crystal & space group & method & result \\
\hline
FeCu$_5$ & Amm2 & DFT (r2SCAN) & resistivity times mean free path along worst axis 23.0 ×10⁻¹⁶ Ω m² \\
Ta$_3$AsSe$_3$ & P6$_3$/m & DFT (r2SCAN) & resistivity times mean free path along worst axis 89.0 ×10⁻¹⁶ Ω m² \\
Li$_3$Ba$_6$I$_{14}$ & P3 & r2SCAN+rVV10 & resistivity times mean free path along worst axis 717 ×10⁻¹⁶ Ω m² \\
Ni3In2Se2 & R-3m & DFT (r2SCAN) & resistivity times mean free path along worst axis 28.5 ×10⁻¹⁶ Ω m² \\
V4Mo3Ir & P4/mmm & DFT (r2SCAN) & resistivity times mean free path along worst axis 10.8 ×10⁻¹⁶ Ω m² \\
Zr$_2$Fe$_3$Si & P6$_3$/mmc & DFT (r2SCAN) & resistivity times mean free path along worst axis 32.2 ×10⁻¹⁶ Ω m²; spin polarisation of current 30 % \\
La2C2Te & C2/c & DFT (r2SCAN) & resistivity times mean free path along worst axis 593 ×10⁻¹⁶ Ω m² \\
AgNiSe$_2$ & P6$_3$/mmc & DFT (r2SCAN) & resistivity times mean free path along worst axis 565 ×10⁻¹⁶ Ω m² \\